DFT results

## α-cristobalite SiO<sub>2</sub>(101) with a surface OCH<sub>3</sub> density of 4.9 nm⁻², reaction MoCl5 → MoCl4* + Cl* (opening one of the surface's Si-O bonds), cell footprint 1.63 nm²
HSE06-D3(BJ)//r2SCAN+rVV10 results
remark: r2SCAN+rVV10 missed its lab check on barriers; a lower path may exist
activation barrier (from the adsorbed state): 3.07 eV
transition-state energy (relative to the separated reactants): 2.25 eV

## amorphous WO3 with 4.1 OH per nm² (a model of tungsten's native oxide), carrying the product of O-H* + Mo(NtBu)2(NMe2)2 → O-Mo(NtBu)2(NMe2)* + HNMe2, reaction Mo(NtBu)2(NMe2)* + H2 → MoH(NtBu)2* + HNMe2, cell footprint 1.46 nm²
optB88-vdW//r2SCAN+rVV10 results
remark: not checked against measurements; one patch of a glass that a learned potential made; the precursor's own reaction is doubtful
activation barrier (from the adsorbed state): 1.42 eV
transition-state energy (relative to the separated reactants): 1.28 eV
reaction energy (from the separated reactants to the adsorbed products): -0.11 eV
reaction energy (from the separated reactants to the separated products): 0.73 eV
desorption energy of the gaseous product: 0.84 eV

## amorphous Si3N4 with 4.3 NH2 and 4.3 NH per nm², carrying the product of CoCp(CO)2 → Co(C5H5)(CO)* + CO, reaction Co(C5H5)(CO)* + H2 → Co(C5H5)(CO)(H2) (which leaves the surface, with the co-reactant's H-H bond parted), cell footprint 1.16 nm²
r2SCAN+rVV10 results
remark: not checked against measurements; a lower path may exist; a spin crossing wasn't calculated; a structure isn't fully relaxed; its edge-sharing tetrahedra may be unusually reactive; its electronic state is in doubt; one patch of a glass that a learned potential made; the precursor's own reaction is doubtful; the slab has a lower form
activation barrier (from the adsorbed state): 0.97 eV
transition-state energy (relative to the separated reactants): 0.87 eV

## Cu2O(100) with 5.6 bridging OH per nm² (a model of copper's native oxide), carrying the product of O-H* + Ru(acac)2(CO)2 → O-Ru(acac)(CO)2* + Hacac, reaction Ru(acac)(CO)2* + H2 → RuH(CO)2* + Hacac, 1.43 nm² cell
HSE06-D3(BJ)//r2SCAN+rVV10 results
remark: not checked against measurements; a lower path may exist; the precursor's own reaction is doubtful; the reference surface relaxed to a lower form; the surface rearranged as it relaxed
activation barrier (from the adsorbed state): 1.41 eV
transition-state energy (relative to the separated reactants): 0.45 eV

## bare (100) face of TiN, reaction [C5H7O2]* + RuCpEt(CO)2 → [C5H7O2]Ru(C5H5)Et(CO)* + CO (RuCpEt(CO)2 = dicarbonyl(cyclopentadienyl)(ethyl)ruthenium) at a full inhibitor layer of acetylacetone (enol) (bound by Hacac → C5H7O2* + ½ H2; 3.4 per nm²), less one molecule per cell,, cell footprint 1.78 nm²
optB88-vdW//r2SCAN+rVV10 results
remark: not checked against measurements; from a constrained structure, not a true saddle; its electronic state is in doubt; other bonds change too
activation barrier (from the adsorbed state): 3.17 eV

## chlorine-passivated Si<sub>0.5</sub>Ge<sub>0.5</sub>(100)-(2×1) surface with a single Cl on every dimer atom, reaction SiH3Cl → SiH3* + Cl* (opening one of the surface's Si-Ge bonds), cell footprint 1.22 nm²
r2SCAN+rVV10 results
remark: this method missed its lab check on barriers; a lower path may exist; one random arrangement of the alloy
activation barrier (from the adsorbed state): 2.38 eV
transition-state energy (relative to the separated reactants): 2.18 eV

## clean (0001) facet of Ru, reaction C5H7N2* + H2 → IMe + H* at a full inhibitor layer of 1,3-dimethylimidazol-2-ylidene (bound by IMe → C5H7N2* + ½ H2; 3.8 per nm²), cell footprint 1.57 nm²
optB88-vdW//r2SCAN+rVV10 results
remark: r2SCAN+rVV10 missed its lab check on layers' densities and losses; a barrierless path may exist; the saddle may be that of another motion
activation barrier (from the adsorbed state): 0.54 eV
transition-state energy (relative to the separated reactants): 0.45 eV
largest barrier from a minimum on the path itself: 0.60 eV

## bare W(110), reaction C4H10N* + H2O → BuNH2 + OH* at a full inhibitor layer of butylamine (bound by BuNH2 → C4H10N* + ½ H2; 6.1 per nm²), 1.48 nm² cell
r2SCAN+rVV10 results
remark: this method missed its lab check on layers' densities and losses
activation barrier (from the adsorbed state): 0.59 eV
transition-state energy (relative to the separated reactants): 0.48 eV
reaction energy (from the separated reactants to the separated products): 0.20 eV

## model ruthenium native oxide, disordered RuO<sub>2</sub> on Ru(0001), OH density 3.8 per nm², reaction C3H9Si* + H2O → C3H10OSi + H* at a full inhibitor layer of (dimethylamino)trimethylsilane (bound by SiMe3(NMe2) + H* → SiC3H9* + C2H7N; 2.5 per nm²), cell footprint 1.57 nm²
optB88-vdW//r2SCAN+rVV10 results
remark: r2SCAN+rVV10 missed its lab check on layers' densities and losses; a higher saddle may lie on the way; a lower path may exist; its electronic state is in doubt; one patch of a glass that a learned potential made
activation barrier (from the adsorbed state): 1.94 eV
transition-state energy (relative to the separated reactants): 1.16 eV

## bare cubic TaN(100), distorted, reaction SiMe3(NMe2) → C5H14NSi* + H* (by C-H scission, on the surface's metal atoms; SiMe3(NMe2) = (dimethylamino)trimethylsilane), 1.54 nm² cell
rev-vdW-DF2//r2SCAN+rVV10 results
remark: r2SCAN+rVV10 missed its lab check on barriers; a structure isn't fully relaxed; its electronic state is in doubt; the ideal slab's distortion is peculiar to this cell
activation barrier (from the adsorbed state): 0.73 eV
transition-state energy (relative to the separated reactants): -0.38 eV

## a-HfO<sub>2</sub> (6.7 OH/nm²) bearing O-MoO<sub>2</sub>Br* from O-H* + MoO<sub>2</sub>Br<sub>2</sub> → O-MoO<sub>2</sub>Br* + HBr, reaction MoO2Br* + H2 → MoHO2* + HBr, cell footprint 1.19 nm²
r2SCAN+rVV10 results
remark: not checked against measurements; one patch of a glass that a learned potential made
activation barrier (from the adsorbed state): 1.21 eV
transition-state energy (relative to the separated reactants): 1.08 eV
reaction energy (from the separated reactants to the adsorbed products): 1.02 eV
reaction energy (from the separated reactants to the separated products): 1.48 eV
desorption energy of the gaseous product: 0.46 eV

## hydroxylated rutile-type SnO<sub>2</sub>(110) with 4.7 μ1-OH and 4.7 μ2-OH per nm², reaction O-H* + Ru(EtCp)2 → O-Ru(EtCp)* + EtCpH (Ru(EtCp)2 = bis(ethylcyclopentadienyl)ruthenium), cell footprint 1.29 nm²
r2SCAN+rVV10 results
remark: this method missed its lab check on barriers; an electron probably moves on adsorption; sensitive to the slab's thickness
activation barrier (from the adsorbed state): 2.22 eV

## monoclinic ZrO<sub>2</sub>(-111) terminated by 4.5 bridging OH per nm² and carrying the product of the step O-H* + MoOCl<sub>4</sub> → O-MoOCl<sub>3</sub>* + HCl, reaction MoOCl3* + H2 → MoHOCl2* + HCl, cell footprint 1.33 nm²
HSE06-D3(BJ)//r2SCAN+rVV10 results
remark: not checked against measurements
activation barrier (from the adsorbed state): 1.27 eV
transition-state energy (relative to the separated reactants): 1.06 eV
reaction energy (from the separated reactants to the adsorbed products): 0.89 eV
reaction energy (from the separated reactants to the separated products): 1.03 eV
desorption energy of the gaseous product: 0.15 eV

## clean Ge(100)-p(2×2) with buckled dimers, reaction Ge2H6 → GeH3* + GeH3*, cell footprint 1.28 nm²
r2SCAN+rVV10 results
remark: this method missed its lab check on barriers; a lower path may exist; an approximate top, which may be no true saddle
activation barrier (from the adsorbed state): 0.55 eV
transition-state energy (relative to the separated reactants): -0.06 eV

## amorphous MoO3 with 4.1 OH per nm² (a model of molybdenum's native oxide), reaction [C5H4N]H* + MoO2Cl2 → [C5H4N]MoO2Cl* + HCl at a full inhibitor layer of pyridine (bound by pyridine → C5H4N* + H*; 2.0 per nm²), 1.46 nm² cell
rev-vdW-DF2//r2SCAN+rVV10 results
remark: not checked against measurements; a structure isn't fully relaxed; from a constrained structure, not a true saddle; its electronic state is in doubt; one patch of a glass that a learned potential made
activation barrier (from the adsorbed state): 1.24 eV

## Cu(100) + ½ ML Cl (4-fold hollow, c(2×2)), reaction Ru(tmm)(CO)3 → Ru(tmm)(CO)2* + CO* (and then CO leaves to the gas; Ru(tmm)(CO)3 = tricarbonyl(trimethylenemethane)ruthenium), cell footprint 1.01 nm²
rev-vdW-DF2//r2SCAN+rVV10 results
remark: r2SCAN+rVV10 missed its lab check on barriers; a higher saddle may lie on the way
activation barrier (from the adsorbed state): 2.00 eV
transition-state energy (relative to the separated reactants): 1.62 eV

## clean (0001) facet of Co, reaction CoCp2 → C10H9Co* + H* (by C-H scission; CoCp2 = bis(cyclopentadienyl)cobalt) at a full inhibitor layer of acetic acid (bound by AcOH → C2H3O2* + ½ H2; 6.8 per nm²), less one molecule per cell,, cell footprint 1.47 nm²
r2SCAN+rVV10 results
remark: not checked against measurements; its electronic state is in doubt; the inhibitors move aside, over an unknown barrier
activation barrier (from the adsorbed state): 1.24 eV